## C in Fd-3m, W on C's site, net spin 0 μB at charge -2 and 1 μB at charge -3
DFT-HSE06 results
remark: an unsure charge correction; such values missed their lab check
spectral width of the emission at T = 0 K (h⁺ capture, initial q = -3): 0.11 eV

## monoclinic ZrO2 in P21/c, Nb on Zr's site, net spin 1 μB at charge 0 and 2 μB at charge -1
HISS results
remark: the host also self-traps holes; such values missed their lab check
spectral width of the emission at T = 0 K (h⁺ capture, initial q = -1): 0.59 eV